hydrogen-terminated silicon (110) with one Si-H bond per top-layer atom, etch step (*Si)(*SiH)2Si• + CF4(g) → (*Si)(*SiH)2SiF + CF3(g) (the dangling bond taking F from CF4), simulation box with 1.25 nm² in-plane area
functional: r²SCAN+rVV10
change in surface-normal dipole per cell at the TS vs. the pre-reaction surface (outward positive): 0.13 e Å
Hirshfeld charge of the reacting Si in the TS: 0.08 e
Hirshfeld charge of the reacting C in the TS: 0.33 e
Hirshfeld charge of the reacting F in the TS: -0.16 e
Δμ per cell along the outward normal (final minus initial surface, any gaseous product removed): -0.09 e Å